* MgLa2Y (P4mm): hybrid DFT (HSE06) (remark: without LO-TO splitting) ω_max(Γ) 213 cm^-1
* Ru4RhAl5 (P4/m): PET-OMAD-S (machine-learned potential) (remark: without LO-TO splitting) ω_max(Γ) 351 cm^-1
* WS (I41md): DFT-PBEsol (remark: without LO-TO splitting) ω_max(Γ) 409 cm^-1
* CaScLi2Ga2 (P-3m1), (0001) biaxial strain, ε = +1.5%: PET-OMat-S (machine-learned potential) (remark: without LO-TO splitting) ω_max(Γ) 366 cm^-1
* HfTiO4 (P2/c): DFT (r2SCAN) (remark: without LO-TO splitting) ω_max(Γ) 826 cm^-1
* Mo2Ag2Cu (I4mm), +2.4% uniaxial strain along [001]: hybrid DFT (HSE06) (remark: without LO-TO splitting) ω_max(Γ) 208 cm^-1
* GaSbNP (P3m1), in the unit cell of GaAlNP: DFT-PBEsol (remark: without LO-TO splitting) ω_max(Γ) 632 cm^-1
* Ca4AsSbO (I4mm), (100) in-plane biaxial strain of +1.6%, no out-of-plane cell relaxation: MACE-MPA-0 (machine-learned potential) (remark: without LO-TO splitting) ω_max(Γ) 347 cm^-1